crystal  space group  system  theory  density of electronic states g(E) within roughly 0.4 eV on either side of the Fermi level [states/eV per atom]
GeMo₂Si₇W₂  Pm  neutral Si vacancy (site 1 of 7), supercell of 24 atoms  PBE  0.371
CuGe₂InO₆  R3  -  PBE  0.114
C₂Ge₅Si  P-42m  Ge-site P (next to 4 Ge), 1-in-20 replacement  PBE  0.119
rutile-type ruthenium oxide  -  neutral Ru vacancy, supercell of 24 atoms  PBE  0.563